DFT results

Q: What does PET-OMAD-S (machine-learned potential) give for SrMgCu2Ag2 in P-3m1, trigonal?
A: The single-crystal elastic constant C44 is 16.98 GPa, the ν (Hill average) is 0.329, the longitudinal acoustic velocity (polycrystalline average) is 3.678 km/s, the v_t (polycrystal) is 1.856 km/s and the Θ_D (elastic) is 228.2 K.

Q: What does mBJ give for Ba2TiSnO6 in C2/m (on the lattice of Ba2PbSnO6)?
A: The calculated electronic band gap is 2.42 eV.